Simulation summary

Task: estimate the optPBE-vdW result for neutral V_In (site 1 of 4) in In₄GaAs₃Sb₂ [#8] (30-atom cell, from the pure elements) (remark: doubtful: it includes the strain energy of another functional's geometry).
Answer: ΔEf 1.69 eV

Task: estimate the r2SCAN+rVV10 result for Mg4Sc5Ni [P4/mmm] (remark: doubtful: it includes the strain energy of another functional's geometry).
Answer: ΔHf -0.13 eV per atom

Q: What does PBEsol give for the (10-10) surface of LaRuIn [P-62m] (6.4 Å film)?
A: The work function Φ is 2.91 eV.

Task: estimate the PBEsol result for Zn substituting for Co (site 3 of 7) in FeCo7Ni2 [P3m1] (14.3% Zn) (remark: doubtful).
Answer: cell spin magnetic moment 13.22 μB

Task: estimate the PBEsol result for a (101̄0)-oriented Cu₅In surface [#189] (4.0 Å film).
Answer: electronic density of states near the Fermi level (within about 0.2 eV) 0.364 states/eV per atom

Q: What does HSEsol give for La₄AuBr₅ [#12]?
A: The electronic density of states near the Fermi level (within about 0.4 eV) is 0.405 states/eV per atom.

Q: What does PET-OMAD-S (machine-learned potential) give for Ba₂IrZnN [#123]?
A: The C11 is 98.62 GPa, the C12 is 14.96 GPa, the C13 is 27.26 GPa, the C33 is 279.8 GPa and the C44 is 13.44 GPa.

Task: estimate the r²SCAN result for the (100) surface of ZrCoSi [Pnma] (9.6 Å film).
Answer: electronic density of states near the Fermi level (within about 0.2 eV) 0.589 states/eV per atom

Task: estimate the EAM (force field) result for the (010) surface of Fe2PtNi4 [Cm] (3.9 Å film).
Answer: surface energy 2.31 J/m2

Task: estimate the HISS result for Cd3HgTe4 [P3m1].
Answer: calculated Eg 1.25 eV
Measurements on Cd0.75Hg0.25Te (alloy, F-43m) find an optical gap of 1.03 eV (film, electrodeposited, annealed at 300 C, optical absorption).

Q: What does r²SCAN give for Sc₂Nb₃C₄ [#12]?
A: The calculated Eg is 0.00 eV.

Task: estimate the MS0 result for a neutral F interstitial in GeSi7C7Sn [Pmm2] (32-atom cell, from the pure elements) (remark: doubtful: it includes the strain energy of another functional's geometry).
Answer: ΔEf -0.72 eV

Task: estimate the HSE06 result for Ni_In in wolframite InNbO₄ (1 in 4).
Answer: cell spin magnetic moment 3 μB and highest spin magnetic moment among all atomic sites 2.160 μB

Task: estimate the SevenNet-l3i5 (machine-learned potential) result for Nb12Fe2PdRu [Fm-3].
Answer: ΔHf -0.10 eV per atom

Task: estimate the vdW-DF3-opt2 result for RhPdAgIn [#216].
Answer: electronic density of states near the Fermi level (within about 0.4 eV) 0.349 states/eV per atom

Task: estimate the r2SCAN+rVV10 result for a 2D form of TiMnS₄ [#10] (1 layer).
Answer: average distance from each atom to its closest neighbor 2.360 Å, thickness d from the bottommost to the topmost atom 2.793 Å, unit-cell edge length a 3.377 Å and lattice parameter b 5.802 Å